DFT results

r²SCAN run on LiAl(CN2)2 in Pbcn finished: Li-site Vzz = 0.065 ×10²¹ V/m², quadrupole asymmetry parameter for lithium = 0.42, absolute value of eQV_zz/h at the lithium nucleus = 0.063 MHz, Li NQR frequency ν_NQR (highest line) = 0.032 MHz, Al-site Vzz = 0.26 ×10²¹ V/m², quadrupole asymmetry parameter for aluminum = 0.78
r2SCAN+rVV10 run on CaAgBiSe3 in P21/m finished: Ag–Se nearest-neighbor distance = 2.71 Å, Bi–Se nearest-neighbor distance = 2.88 Å, Ca–Se nearest-neighbor distance = 3.04 Å
r²SCAN run on Ba3Mg2In4 in C2/m finished: Mg-site Vzz = 0.86 ×10²¹ V/m², quadrupole asymmetry parameter for magnesium = 0.53, absolute value of eQV_zz/h at the magnesium nucleus = 4.15 MHz, Mg NQR frequency ν_NQR (highest line) = 1.19 MHz
r2SCAN+U run on CrSbO5 in C2/c finished: shear modulus of elasticity = 33.0 GPa, E = 85.2 GPa, Poisson ratio = 0.29, crystal density = 4.35 g/cm3, modulus of hydrostatic compression = 62.7 GPa, elastic anisotropy index Aᵁ = 4.5
r²SCAN run on Fe2RhPt3 in Cmmm finished: Fe–Pt nearest-neighbor distance = 2.69 Å, Fe–Rh nearest-neighbor distance = 2.70 Å, nearest-neighbour Pt–Pt distance = 2.70 Å
r²SCAN run on SrCuZnGa2 in I-4m2 finished: Ga 4p orbital occupancy per atom = 2.9, barycentre of the filled part of the Ga 4p band referenced to the Fermi energy = -2.32 eV
r2SCAN+rVV10 run on Rb2PbCl2F4 in I4/mmm finished: Rb 4p orbital occupancy per atom = 6.0, rubidium 4p band centre (filled states only, valence band top at zero) = -7.06 eV, Pb 6s orbital occupancy per atom = 1.0, lead 6s band centre (filled states only, valence band top at zero) = -6.08 eV, Pb 6p orbital occupancy per atom = 0.8, lead 6p band centre (filled states only, valence band top at zero) = -2.59 eV
r²SCAN run on Y2Ni3AuSi4 in P-4m2 finished: shear modulus of elasticity = 73.0 GPa, E = 188 GPa, Poisson ratio = 0.29, crystal density = 7.12 g/cm3, modulus of hydrostatic compression = 146 GPa, elastic anisotropy index Aᵁ = 0.28